Simulation summary

compound, space group, observed, theory, result
ZrAg₂Al₅, P4mm, -, r²SCAN, density ρ 5.46 g/cm^3; energy above the convex hull of competing phases 38 meV/atom; cohesive energy 3.92 eV/atom; electronic DOS g(EF) 0.38 per eV per atom
Hf3TeO8, P21/c, -, r²SCAN, density ρ 8.84 g/cm^3; energy above the convex hull of competing phases 31 meV/atom; cohesive energy 6.77 eV/atom
Sr₁₂Ca₄BiAs₃Te₁₀, R3m, -, r2SCAN+rVV10, density ρ 4.56 g/cm^3; energy above the convex hull of competing phases 13 meV/atom; cohesive energy 4.09 eV/atom
W4Co15, P63/m, -, r²SCAN, density ρ 12.37 g/cm^3; energy above the convex hull of competing phases 116 meV/atom; cohesive energy 5.29 eV/atom; electronic DOS g(EF) 0.78 per eV per atom
Cu6MgO8, Fm-3m, -, r²SCAN, density ρ 4.86 g/cm^3; energy above the convex hull of competing phases 16 meV/atom; cohesive energy 4.19 eV/atom; electronic DOS g(EF) 0.17 per eV per atom
CoNi₈Cu₆, I4/m, -, r²SCAN, density ρ 9.25 g/cm^3; energy above the convex hull of competing phases 56 meV/atom; cohesive energy 4.30 eV/atom; electronic DOS g(EF) 0.91 per eV per atom
Bi₃₀MoSbSe₄₀S₈, P1, -, r2SCAN+rVV10, density ρ 6.95 g/cm^3; energy above the convex hull of competing phases 106 meV/atom; cohesive energy 3.07 eV/atom; electronic DOS g(EF) 0.03 per eV per atom
ScW₃B₄, Amm2, -, r²SCAN, density ρ 12.44 g/cm^3; energy above the convex hull of competing phases 80 meV/atom; cohesive energy 7.09 eV/atom; electronic DOS g(EF) 0.30 per eV per atom
HfSe₂S, P2₁/m, -, r2SCAN+rVV10, density ρ 6.87 g/cm^3; energy above the convex hull of competing phases -7 meV/atom; cohesive energy 5.07 eV/atom
HfPd₃, P6₃/mmc, -, r²SCAN, density ρ 13.08 g/cm^3; energy above the convex hull of competing phases 33 meV/atom; cohesive energy 5.51 eV/atom; electronic DOS g(EF) 0.32 per eV per atom
Cd₂Pd(BF₄)₂F₆, P3̄, -, r2SCAN+rVV10, density ρ 4.51 g/cm^3; energy above the convex hull of competing phases 18 meV/atom; cohesive energy 4.15 eV/atom
monoclinic ZrO2, P21/c, "density = 5.68 g/cm³ (α, monoclinic, 293 K), cohesive energy = 7.63 eV per atom (monoclinic, atomization enthalpy at 298 K, thermochemical cycle)", r²SCAN, density ρ 5.78 g/cm^3; energy above the convex hull of competing phases -364 meV/atom; cohesive energy 7.53 eV/atom